First-principles data

CdHfSi2O7 (C2); GW (G0W0 from HSE06); calculated smallest direct gap: 6.603 eV; median energy of the optical transitions: 13.83 eV